Formula	Space group	Case	Theory	Remark	Result
NTiZr2	No. 194	(11-20) facet, slab thickness = 6.3 Å	r²SCAN+D3(BJ)-ATM+SOC	-	density of electronic states g(E) within roughly 0.2 eV on either side of the Fermi level 1.107 states/eV per atom
La6PS5	No. 12	(010) facet, slab thickness = 12.4 Å	HSE06	doubtful	density of electronic states g(E) within roughly 0.2 eV on either side of the Fermi level 0.315 states/eV per atom
LaScZn2	P4/mmm	-	v2-sregTM	-	density of electronic states g(E) within roughly 0.2 eV on either side of the Fermi level 1.031 states/eV per atom; mean carrier speed at the Fermi energy 2.687 10⁵ m/s
Cu2GaTi3	No. 123	-	r2SCAN	-	density of electronic states g(E) within roughly 0.2 eV on either side of the Fermi level 0.978 states/eV per atom
In3IrRh2	-	(010) film, slab thickness ca. 13 Å, Miller indices {110} in the underlying cubic lattice, Ga substitution at the outermost In positions	r2SCAN	-	density of electronic states g(E) within roughly 0.2 eV on either side of the Fermi level 0.533 states/eV per atom
NbTa11	No. 65	(010) facet, slab thickness = 7.0 Å	HSE06	-	density of electronic states g(E) within roughly 0.2 eV on either side of the Fermi level 1.008 states/eV per atom
Y3C2	R-3m	(11-20) surface, 3.6 Å film	AM05	-	density of electronic states g(E) within roughly 0.2 eV on either side of the Fermi level 0.550 states/eV per atom
La5PSe4	No. 139	(100) facet, slab thickness = 8.5 Å	r²SCAN+rVV10	-	density of electronic states g(E) within roughly 0.2 eV on either side of the Fermi level 0.589 states/eV per atom
Mo4Nb2W3	No. 164	(0001) facet, slab thickness = 16.6 Å	PBEsol	-	density of electronic states g(E) within roughly 0.2 eV on either side of the Fermi level 0.659 states/eV per atom
CoNb2Si2	No. 12	(001) facet, slab thickness = 15.9 Å	r2SCAN	-	density of electronic states g(E) within roughly 0.2 eV on either side of the Fermi level 0.551 states/eV per atom
Ba2O6SrTa	No. 12	-	PBEsol	-	density of electronic states g(E) within roughly 0.2 eV on either side of the Fermi level 1.061 states/eV per atom; modulus of rigidity (Hill average) 35.45 GPa; polycrystalline Young's modulus (Hill) 95.26 GPa; Poisson's ratio (Voigt–Reuss–Hill average) 0.344; longitudinal sound speed in the polycrystalline material 4.738 km/s; polycrystalline shear wave velocity 2.313 km/s
ZrTe3	P21/m	-	r²SCAN+SOC	-	density of electronic states g(E) within roughly 0.2 eV on either side of the Fermi level 0.252 states/eV per atom